Task: estimate the LDA result for SnSi$_3$ (R3m).
Answer: average volume per atom 22.8 Å³/atom

Task: estimate the PBE result for ZrVN2 (P4/mmm) (remark: not the ground state).
Answer: magnetization M 0.34 μB per atom

Q: What does AM05 give for HfTi$_3$O$_8$ (Immm)?
A: The calculated band gap E$_g$ is 1.96 eV.

Task: estimate the r²SCAN0 result for K$_2$SnTe$_3$ (Cmce).
Answer: calculated band gap E$_g$ 2.46 eV

Q: What does PBEsol give for Mg$_3$CdZn$_2$O$_6$ (P3m1)?
A: The CBM effective mass is 0.26 m0.

Q: What does PET-OMAD-S (machine-learned potential) give for YGa$_2$AlN$_4$ (Pm)?
A: The B$_0$ is 156 GPa.

Q: What does PBE give for In2PSb (P-4m2) (P-4m2 order with 33% unlike pairs)?
A: The density is 5.097 g/cm3, the average nearest-neighbour interatomic distance is 2.703 Å, the lattice constant a is 4.458 Å and the lattice parameter c is 25.07 Å.

Q: What does GFN1-xTB (tight binding) give for face-centered cubic titanium?
A: The total-energy difference E − E_P6/mmm is -165.6 meV atom⁻¹.